DFT results

DFT (r2SCAN) predicts that potassium manganese fluoride (KMnF4) (No. 15) (element: K) has an average binding energy of the K atoms of 5.42 eV/atom, an average voltage for full K extraction of 5.42 V, a relative volume increase over the lattice with all potassium extracted of 26.4 %, an energy above competing phases after complete K removal of 58 meV atom⁻¹ and a mean K extraction potential from full to zero K content of 5.42 V.